{"formula": "AlB2-type vanadium diboride", "sg": "P6/mmm", "case": "Na dopant on a vanadium site, 1 in 8", "xc": "r2SCAN", "electronic DOS in a window of about ±0.4 eV centered on the Fermi energy [states/eV per atom]": 0.327}
{"formula": "monoclinic Au6PtMg", "sg": "C2/m", "case": "neutral Mg monovacancy, 32-atom cell", "xc": "r2SCAN", "electronic DOS in a window of about ±0.4 eV centered on the Fermi energy [states/eV per atom]": 0.321}